Computed values

Calculations on VNbO₄ (space group #11) (+4.5% shear strain between [001] and [100]) with SCAN yield a maximum atom-resolved spin moment of 1.621 μB.

With HSE06, we obtain for LaCo₂Ga₂ (space group #129) a density of electronic states g(E) within roughly 0.2 eV on either side of the Fermi level of 0.440 states/eV per atom.